Computed values

| Crystal | Space group | Case | Functional | Remark | Result |
|---|---|---|---|---|---|
| polar orthorhombic (Pca21) Hf0.5Zr0.5O2 with La on 12.5% of the cation sites, Ti on 6.25% of the cation sites and compensating vacancies on 3.12% of the O sites | - | stress-free, one quasi-random Hf13Zr13La4Ti2O62 cell | r2SCAN meta-GGA | - | mean strain-clamped static permittivity, electronic plus ionic 26.1; ε<sub>a</sub> at fixed strain (static, long axis) 22.7; κ along b (static, fixed strain) 26.1; static dielectric tensor component ε<sub>33</sub> at fixed strain, with 3 along the polar axis c 29.7 |
| Cl-adsorbed Pd(100) (θ = 9.9 Cl/nm², initially adsorbate-free surface) | - | reaction Cl(g) → Cl(surface), 1.21 nm² supercell | RPBE//r2SCAN+rVV10 | r2SCAN+rVV10 missed its lab check; its electronic state is in doubt; r2SCAN+rVV10's magnetism here may be an artefact | ΔE<sub>r</sub> averaged over coverage from 0 to this value -2.08 eV |
| an extra Zn atom in amorphous La2Si2O7 | - | charge +1, Fermi level at mid-gap, mean over cells' lowest sites | PBEsol on r2SCAN geometries | not checked against measurements; a learned potential made the glass; charge or spin leaves the guest in some cells | insertion energy relative to bulk Zn 1.04 eV; incorporation energy relative to an isolated Zn atom -0.54 eV |
| Al vacancy near the interface of pseudomorphic Al<sub>0.25</sub>Ga<sub>0.75</sub>N on GaN(0001) | - | d = 1.6 Å from interface 1 into Al<sub>0.25</sub>Ga<sub>0.75</sub>N, the Ga face (0001) of GaN against Al<sub>0.25</sub>Ga<sub>0.75</sub>N, 4-fold N coordination | HISS | one site in one model; shallow levels aren't counted; the defect moves or rebonds away from this site; a broken-symmetry spin state | energetically favoured charge state with E<sub>F</sub> at the top of the GaN valence band 4 e; stable charge q at the GaN conduction-band edge Fermi level position -3 e |
| Ni<sub>3</sub>Si | Pm-3m | chlorine at an interstitial site (Cl<sub>i</sub>), competing low-energy geometry with off-lattice host Ni, Cl coordination: 6 Ni + 2 Si, d(Cl–nearest ideal Ni site) = 1.24 Å | r2SCAN meta-GGA | rough, from a coarse k-mesh | relaxation volume ΔV<sub>rel</sub> 25.1 Å3 |
| 4H-SiC | - | silicon-scandium pair (Si<sub>C</sub>–Sc<sub>Si</sub>), 4H polytype, charge +4, Cs symmetry, atom: the defect's Si, with 4 C, 1 Sc and 3 Si as neighbours | r2SCAN meta-GGA | further local modes may be missing | Einstein wavenumber ν̃_E in the stiffest direction with the remaining atoms held fixed 574 cm⁻¹; ν̃_E (intermediate-stiffness axis, all other atoms fixed) 538 cm⁻¹; single-atom vibrational frequency in the softest direction with all other atoms frozen 475 cm⁻¹ |
| amorphous ternary oxide containing indium and gallium in a mole ratio of 1 to 2 | - | Ga atom (neighbours O at 1.84, 1.85 and 1.85 Å; nearest metal Ga at 3.14 Å; 1.63 Å from the defect) with the most spin in its sphere at an O vacancy (charge +1; the missing O was bonded to 1 In and 2 Ga; nearest metals Ga at 1.6 Å, In at 1.8 Å, Ga at 2.6 Å, Ga at 3.3 Å and In at 3.4 Å) | r2SCAN meta-GGA | not checked against measurements; a learned potential made the glass; this method's Ga and In couplings were 30 to 70% too small in two measured radicals; the isotropic part lacks core polarization; this form is never the stable one in HSE06 | Fermi contact term of the ⁶⁹Ga nucleus 1440 MHz; principal ⁶⁹Ga hyperfine coupling constant of smallest magnitude 1375 MHz; ⁶⁹Ga hyperfine principal value (intermediate in magnitude) 1376 MHz; largest-magnitude principal value of the ⁶⁹Ga hyperfine tensor 1569 MHz |
| TiCpCl3 adsorbed on Si-terminated C54-TiSi2(111) precovered with 3.7 N(CH3)2 per nm² | - | supercell area of 1.36 nm² | rev-vdW-DF2 | - | d<sub>max</sub>(Ti-C) within the adsorbate 2.39 Å; adsorbate C–C bond length 1.42 Å; d<sub>max</sub>(Ti-Cl) within the adsorbate 2.27 Å |
| the reaction PF* → F* + P* on Al/Ru-terminated RuAl(110) | - | - | harmonic transition-state theory on RPBE//rev-vdW-DF2 | - | base-10 logarithm of the forward reaction rate constant in s⁻¹ at 200 °C 11.1; base-10 logarithm of the forward reaction rate constant in s⁻¹ at 300 °C 11.3; base-10 logarithm of the forward reaction rate constant in s⁻¹ at 400 °C 11.4; log10 k<sub>b</sub> (s⁻¹ per site, unit coverages) at 300 °C 8.2 |
| CH3CH(CH3)NCC* fragmentation step giving CH3CH(CH3)N* + C2* on a CoSi2(110) slab with an Co/Si mixed termination | - | - | harmonic transition-state theory on r2SCAN+rVV10//rev-vdW-DF2 | the same calculation in rev-vdW-DF2 missed its lab check on barriers | base-10 logarithm of the forward reaction rate constant in s⁻¹ at 200 °C 7.8; base-10 logarithm of the forward reaction rate constant in s⁻¹ at 300 °C 8.8; base-10 logarithm of the forward reaction rate constant in s⁻¹ at 400 °C 9.5; log10 k<sub>b</sub> (s⁻¹ per site, unit coverages) at 300 °C 2.7 |
| 26.5 O per nm² adsorbed on fully H-capped Ge(110) (one H on every topmost Ge) | - | removal of one surface atom as Ge(g), 1.36 nm² supercell | HSE06//r2SCAN+rVV10 | not checked against measurements; a rebuilt layer, which a real surface needn't reach; an upper bound | removal energy at the easiest site found, with any ligands taken from the surface 4.47 eV |
| the reaction CH3N(CH)CH* → CH3NCH* + CH* on Pt(111) | - | - | r2SCAN+rVV10//rev-vdW-DF2 | the same calculation in rev-vdW-DF2 missed its lab check | energy barrier for the surface reaction from the adsorbed initial state 1.16 eV |
| gas-phase dissociative ionization e⁻ + ScH(tBu)2 → ScH(tBu) + tBu⁺ + 2 e⁻ | - | - | r2SCAN-D4//ωB97X-D3(BJ) | not checked against measurements | thermochemical reaction threshold ΔE(0 K) 9.21 eV |
| the reaction Si2H6* → SiH3SiH2* + H* on Si-terminated Mo3Si(110) precovered with 3.7 N(CH3)2 per nm² | - | 1.35 nm² cell | optB88-vdW//rev-vdW-DF2 | the same calculation in rev-vdW-DF2 missed its lab check on clean surfaces' barriers; the saddle has no imaginary mode on a rigid slab; the layer rearranges into a higher form than its reference, and a lower one may exist; the search may have missed a lower arrangement of the layer | E<sub>a</sub>,app (from the gas-phase reactant) -1.12 eV; transition-state destabilization relative to the clean surface, both energies referenced to the gas (positive = less stable) 0.13 eV |
| α-GaN | - | iridium at an interstitial site (Ir<sub>i</sub>), spin-1/2 center with charge 0, near-Cs symmetry | HSE06 hybrid DFT | - | integrated spin density summed over all Ga sites 0.02 electrons; integrated spin density summed over all Ir sites 0.52 electrons; integrated spin density summed over all N sites 0.46 electrons |
| HfO2 | Pca21 | Mg on Hf's site next to Y on Hf's site, in its lowest form at each charge | DD-r2SCAN | the pair may not be bound; not checked against measurements | algebraically smallest eigenvalue of P<sub>ij</sub>, the elastic dipole tensor, in the -3 charge state with E<sub>F</sub> at the valence-band edge (positive if the crystal expands) 9.2 eV; intermediate principal value of the elastic dipole tensor (positive = expansive) for charge state -3, Fermi level at the VBM 18.0 eV; maximum principal elastic dipole, charge -3, E<sub>F</sub> − E<sub>VBM</sub> = 0 (positive for expansion) 20.6 eV |
| Al-terminated θ-CuAl<sub>2</sub>(001) slab with one Pd-for-Al substitution in its top atomic layer | - | Pd displaced from the lattice site after relaxation | rev-vdW-DF2 | this method missed its lab check on pure metals | E<sub>f</sub>(Pd_Al) with respect to solid Pd and Al -0.74 eV; segregation energy E<sub>seg</sub> with respect to the same type of site at a depth of 4.7 Å (negative if this site is favoured) 0.06 eV |
| MoC | P-6m2 | rhodium diffusion via vacancies, substituting for Mo, as a complex with a vacant Mo site | r2SCAN meta-GGA | - | QTAIM (Bader) net atomic charge of Rh at the saddle point 0.48 e; magnetic moment of Rh at the transition state 0 μB; saddle-point relaxation volume 0.7 Å3; d<sub>min</sub>(Rh-C) at the TS 1.90 Å |
| reaction SiH<sub>3</sub>CH<sub>3</sub>* → CH<sub>3</sub>* + SiH<sub>3</sub>* on Si-terminated tetragonal WSi<sub>2</sub>(112) precovered with 6.4 Br per nm² | - | supercell area of 1.24 nm² | rev-vdW-DF2 | this method missed its lab check on clean surfaces' barriers; the surface itself rearranges; the layer has a lower arrangement that the search missed; the layer rearranges into a higher form than its reference, and a lower one may exist; only an estimate, as no saddle converged | energy barrier for the surface reaction from the adsorbed initial state 2.42 eV |
| amorphous In-Ga-Zn oxide (In:Ga:Zn = 2:1:1) | - | random O atom, defect-free | r2SCAN with a full core hole | such values missed their lab check; a learned potential made the glass | 8-site mean of the normalised first moment M<sub>1</sub>/M<sub>0</sub> of the O K-edge XAS for absorbers bonded to 2 In, 1 Ga and 1 Zn (528–548 eV integration window, 1 eV broadening, calibrated against the measured ZnO peak) 538.54 eV; mean O K-edge centroid energy for O bonded to 3 In (6 sites, 528–548 eV window, 1 eV broadening, calibrated against the experimental ZnO peak) 538.21 eV; O K-edge XAS centroid (528–548 eV, 1 eV broadening, calibrated to the measured ZnO peak), averaged over the 7 sites bonded to 3 In and 1 Ga 538.39 eV; O K-edge XAS centroid (528–548 eV, 1 eV broadening, calibrated to the measured ZnO peak), averaged over the 7 sites bonded to 3 In and 1 Zn 538.26 eV; mean O K-edge centroid energy for O bonded to 4 In (7 sites, 528–548 eV window, 1 eV broadening, calibrated against the experimental ZnO peak) 538.22 eV; O K-edge XAS centroid (528–548 eV, 1 eV broadening, calibrated to the measured ZnO peak), averaged over the 6 sites bonded to 1 In and 2 Ga 538.59 eV |
| amorphous Al<sub>2</sub>O<sub>3</sub> sandwiched between Mo(110) electrodes with 6.2 additional O atoms/nm² | - | O atom (bonded to 1 Al at 1.77 Å and 3 Mo at 2.08 to 2.22 Å; 3.2 Å from the defect's centre; 1.3 Å outside the electrode's outer plane) at C on O's site (0.9 Å outside the electrode's outer plane) in a stack | LAK ΔSCF on r2SCAN geometries | atoms' shifts narrowly missed their lab check; one small model of the interface; the stack has a lower, rebuilt form; includes a wider rearrangement of the stack; atoms move off their sites; the shift's zero is unsure by a few tenths of an eV | O 1s core-level shift (CLS) referenced to the average binding energy 3 to 5.5 Å from the metal in amorphous Al<sub>2</sub>O<sub>3</sub> with the defect absent -0.95 eV |
| amorphous Ga-Zn oxide (Ga:Zn = 1:2) | - | O atom (neighbours Ga at 1.86 Å (which has 4 O), Ga at 1.98 Å (5 O), Zn at 2.02 Å (3 O); 2.98 Å from the defect) at an O vacancy holding one H (charge 0; as H on metal; the missing O was bonded to 1 Ga and 3 Zn; nearest metals Ga at 2.0 Å, Zn at 2.0 Å, Zn at 2.3 Å, Zn at 2.4 Å and Ga at 3.6 Å) | r2SCAN meta-GGA | not checked against measurements; a learned potential made the glass; this form is never the stable one in HSE06 | ¹⁷O a<sub>iso</sub> -52.0 MHz; smallest-magnitude principal value of the ¹⁷O hyperfine tensor -41.8 MHz; ¹⁷O HFC tensor principal value of intermediate magnitude -42.0 MHz; ¹⁷O HFC tensor principal value of greatest magnitude -72.2 MHz |
| glassy Si<sub>4</sub>O<sub>5</sub>N<sub>2</sub> | - | reaction Si-N + HBr → Si-Br + H-N of one molecule with one Si-N bond, for one 1.75 Å Si–N linkage singled out for a low-lying reaction product, its attacked Si joined to 2 O and 2 N and its outgoing N bridging 3 Si at 88° and 137° to the linkage | r2SCAN on r2SCAN+rVV10 geometries | the same calculation in r2SCAN+rVV10 missed its lab check on reaction energies; a learned potential made the glass | energy of the product minus that of the free molecule plus the empty glass -1.24 eV |
| reaction 67/5 CuAl(s) + Cu(P(CH3)3)Cp(g) → 8/5 Cu9Al4(s) + 3/2 Al4C3(s) + AlP(s) + 7/2 CH4(g) | - | - | optB88-vdW//rev-vdW-DF2 | this method missed its lab check, putting depositions too far uphill | reaction energy (electronic) -5.94 eV; ΔG at 200 °C with each gas at 1 bar -7.33 eV; ΔG at 300 °C with each gas at 1 bar -7.56 eV; ΔG at 400 °C with each gas at 1 bar -7.79 eV |
| gaseous Rh(chd) | - | name: (1,3-cyclohexadiene)rhodium | G0W0@ωB97X-D3(BJ)//ωB97X-D3(BJ) | not checked against measurements | BE of occupied level 13 (levels counted from the highest, degeneracies grouped) 12.7 eV; BE of occupied level 14 (levels counted from the highest, degeneracies grouped) 13.8 eV; BE of occupied level 15 (levels counted from the highest, degeneracies grouped) 14.1 eV; BE of occupied level 16 (levels counted from the highest, degeneracies grouped) 15.3 eV; BE of occupied level 17 (levels counted from the highest, degeneracies grouped) 16.2 eV; BE of occupied level 18 (levels counted from the highest, degeneracies grouped) 16.9 eV |
| vapor-phase ligand metathesis of MoBr<sub>4</sub> with SiH<sub>2</sub>I<sub>2</sub> giving MoBr<sub>3</sub>I and SiH<sub>2</sub>BrI | - | - | transition-state theory with Eckart tunneling on ωB97M-V//ωB97X-D3(BJ) | not checked against measurements | log₁₀ reaction probability per collision (100 °C, high-pressure limit) -15.6; log₁₀ reaction probability per collision (200 °C, high-pressure limit) -13.4; log₁₀ reaction probability per collision (300 °C, high-pressure limit) -12.0; log₁₀ reaction probability per collision (400 °C, high-pressure limit) -11.0 |
| monoclinic ZrO<sub>2</sub> | - | oxygen-titanium pair (O<sub>i</sub>–Ti<sub>Zr</sub>), charge -2, atom: O with 3 Zr at 2.07 to 2.20 Å and 5 O at 2.38 to 2.63 Å, part of the defect | HSE06 ΔSCF on r2SCAN geometries | such values missed their lab check | ΔE<sub>B</sub>(O 1s) relative to the perfect-crystal O site average -1.36 eV |
| amorphous SiO<sub>2</sub> bearing 4.1 fluorine atoms per square nanometer | - | surface Si atom (bonded to 4 O, and to N of the adsorbate; 1.2 Å below the adsorbate-free surface's top heavy atom) beside intact adsorbed HfCp(NMe2)3, at a coverage of 0.69/nm² | PBEsol ΔSCF on r2SCAN+rVV10 geometries | its lab check passed, but had no case like this; one small patch, and a learned potential made the glass; the surface is metastable, as it has a lower form | E<sub>B</sub>(Si 2p3/2) (adsorbate-free surface E<sub>vac</sub> = 0, calibrated to one experimental line) 108.73 eV; binding energy offset of the silicon 2p3/2 photoemission peak from the substrate's own peak -0.52 eV |
| zircon (ZrSiO<sub>4</sub>) | - | vacancy-yttrium pair (V<sub>O</sub>–Y<sub>Zr</sub>), charge 0, spin 1/2, about Cs symmetry, nucleus: Zr with 7 O at 2.08 to 2.25 Å, 3.14 Å from the atom with the most spin | HSE06 hybrid DFT | this charge is never the stable one; the isotropic part is numerically unsure by about 3 MHz; the isotropic part lacks core polarization | isotropic hyperfine parameter a for zirconium-91 4.58 MHz |
| anatase (TiO<sub>2</sub>) | - | substitutional vanadium on the titanium site, charge +2, spin 1/2, about C1 symmetry, nucleus: O with 1 V at 1.91 Å and 2 Ti at 1.99 to 2.01 Å, 2.64 Å from the atom with the most spin | HSE06 hybrid DFT | a lower, rearranged state exists | isotropic part of the ¹⁷O hyperfine tensor -9.29 MHz; axial component of the ¹⁷O hyperfine tensor, (A∥ − A<sub>iso</sub>)/2 -6.64 MHz; ¹⁷O quadrupole coupling constant -2.68 MHz; quadrupolar asymmetry parameter η<sub>Q</sub> 0.48; net spin within the atom's Voronoi cell 0.038 electrons; net s-electron spin within the atom's projector augmented-wave sphere 0.001 electrons |
| BN | F-43m | cleavage on the (111) plane, cut between atomic planes 1.56 Å apart, with B outermost on one side and N on the other | r2SCAN meta-GGA | - | cohesive stress at a rigid separation of 0.15 Å 63.7 GPa; cohesive stress at a rigid separation of 0.3 Å 91.0 GPa; cohesive stress at a rigid separation of 0.45 Å 99.7 GPa; cohesive stress at a rigid separation of 0.5 Å 100.2 GPa; cohesive stress at a rigid separation of 0.6 Å 98.8 GPa; cohesive stress at a rigid separation of 0.8 Å 90.5 GPa |
| wurtzite AlN | P63mc | As on N's site, net spin 1 μB at charge +1 and 0 μB at charge 0 | r2SCAN meta-GGA | - | total mass-weighted distortion ΔQ (+1/0) 1.49 amu^½ Å; peak atomic displacement for the +1/0 charge-state pair 0.21 Å |